Calculated properties

In3AsSe3 [No. 8] by GW (G0W0 from r²SCAN) => computed band gap 1.12 eV
Ba13In2 [No. 2] by r2SCAN => nearest neighbours (Ba–In) 3.59 Å
Sr2PtAuP2 [No. 187] by r2SCAN => shear modulus 41.1 GPa, Young's modulus 105 GPa, Poisson ratio 0.28, density 7.72 g/cm³, hydrostatic bulk modulus 77.2 GPa, universal anisotropy index 0.36
Mg4ZnTa3N8 [No. 166] by r2SCAN => mean Bader charge (Mg) 1.73 e, mean Bader charge (Zn) 1.19 e, mean Bader charge (Ta) 2.49 e, mean Bader charge (N) -1.95 e
TlAg2CrF8 [No. 10] by r²SCAN+U => net moment 0.00 μB per atom
Ag6NbF12 [No. 148] by r2SCAN => states at the Fermi level per eV per atom of its element (Ag 4d) 0.77, states at the Fermi level per eV per atom of its element (Nb 4d) 0.041, states at the Fermi level per eV per atom of its element (F 2p) 0.15
La2Pt4AuP3 [No. 115] by r2SCAN => absorption of a small sphere in water (400 to 700 nm) 14 μm²/μm³, absorption of a small sphere in water (700 to 1350 nm) 7.8 μm²/μm³
Ca2TaN3 [Cmce] by r2SCAN => hole mass (along a) 0.36 m_e, hole mass (along c) 1.4 m_e, hole mass (along b) 24 m_e